Simulation summary

compound	case	method	remark	result
outward diffusion of O at the Al-terminated Al3Ti(110) surface	the most weakly bound atom of an adsorbed layer of 10.0 O atoms/nm² (7 per cell), with the others left on the surface, from its most stable site up to 2.15 Å deep to that on the surface	BEEF-vdW + harmonic transition-state theory on rescaled rev-vdW-DF2 geometries and vibrations	not checked against measurements; the layer reconstructs the surface, and other reconstructions may be lower; metastable, as a structure with another adatom moved lies lower; rough, as the saddle is mainly a motion of other atoms	log10 of the rate constant in s⁻¹ (200 °C) 6.0; log10 of the rate constant in s⁻¹ (300 °C) 7.2; log10 of the rate constant in s⁻¹ (400 °C) 8.0
near-surface diffusion of atomic N into the W(110) slab	the most weakly bound atom of an adsorbed layer of 5.3 N atoms/nm² (3 per cell), with the others left on the surface, from its most stable site on the surface to that up to 2.15 Å deep	rev-vdW-DF2 + harmonic transition-state theory	not checked against measurements	log10 of the rate constant in s⁻¹ (200 °C) -16.2; log10 of the rate constant in s⁻¹ (300 °C) -11.2; log10 of the rate constant in s⁻¹ (400 °C) -7.7
hydrogenated amorphous silicon carbonitride (SiCN:H) with 21% H (modelled as Si46N32C26H28)	reaction Si-H + H2O → Si-OH + H2 of one molecule with one Si-H bond, at one 1.49 Å bond picked as typical, with the attacked Si bonded to 1 H, 1 N and 2 C, and the leaving H to 1 Si	transition-state theory on r2SCAN+rVV10	not checked against measurements; the glass is a bond-switching model; other bonds change too; this glass's gap and easiest reactions may be those of defects; may be several orders of magnitude too high; no tunnelling or back reaction	log10 of the rate constant in s⁻¹ (once the molecule is beside the bond, 25 °C) -14.3; log10 of the rate per bond in s⁻¹ (in equilibrium with the gas at 1 bar, 25 °C) -17.1
near-surface O diffusion into the Si-terminated C54-TiSi₂(111) slab	axes a < b < c, the most weakly bound atom of an adsorbed layer of 4.4 O atoms/nm² (3 per cell), with the others left on the surface, from its most stable site on the surface to that up to 2.15 Å deep	rev-vdW-DF2 + harmonic transition-state theory	not checked against measurements; the clean surface is partly reconstructed	log10 of the rate constant in s⁻¹ (200 °C) -2.5; log10 of the rate constant in s⁻¹ (300 °C) 0.2; log10 of the rate constant in s⁻¹ (400 °C) 2.1
Cl migration toward the interior of θ-CuAl₂ at its Al-terminated (001) surface	1.4 Cl atoms/nm², from its most stable site up to 2.15 Å deep to that 2.15 to 4.3 Å deep	BEEF-vdW + harmonic transition-state theory on rescaled rev-vdW-DF2 geometries and vibrations	not checked against measurements	log10 of the rate constant in s⁻¹ (200 °C) 5.7; log10 of the rate constant in s⁻¹ (300 °C) 6.9; log10 of the rate constant in s⁻¹ (400 °C) 7.8
the gas-phase reaction Al(CH3CH(CH2)CH3)2(Me-amd) → Al(CH3NC(CH2)NCH3)(CH3CH(CH2)CH3) + CH3CH(CH3)CH3	Me-amd: N,N'-dimethylacetamidinate	transition-state theory on CCSD(T)//PBE0-D3(BJ) with Lindemann falloff	the same calculation in ωB97M-V missed its lab check on main-group rates	log10 of the rate constant in s⁻¹ (300 °C, in 100 Pa of N2) -11.6
organosilicate glass (SiCOH) with two methyl groups to three Si (modelled as Si27C18O45H54)	reaction Si-O + H2O → Si-OH + H-O of one molecule with one Si-O bond, at one 1.62 Å bond picked as typical, with the attacked Si bonded to 3 O and 1 C, and the leaving O to 2 Si at an angle of 150° to the bond	transition-state theory on r2SCAN+rVV10	not checked against measurements; the glass is a bond-switching model; may be several orders of magnitude too high; rough, as the saddle's unstable mode wasn't resolved; no tunnelling or back reaction	log10 of the rate constant in s⁻¹ (once the molecule is beside the bond, 25 °C) -17.5; log10 of the rate per bond in s⁻¹ (in equilibrium with the gas at 1 bar, 25 °C) -20.2
inward diffusion of H at the Ru/Si-terminated CsCl-type RuSi(110) surface	1.4 H atoms/nm², from its most stable site up to 2.15 Å deep to that 2.15 to 4.3 Å deep, no tunneling	r2SCAN+rVV10 + harmonic transition-state theory on rescaled rev-vdW-DF2 geometries and vibrations	not checked against measurements	log10 of the rate constant in s⁻¹ (200 °C) 3.9; log10 of the rate constant in s⁻¹ (300 °C) 5.5; log10 of the rate constant in s⁻¹ (400 °C) 6.6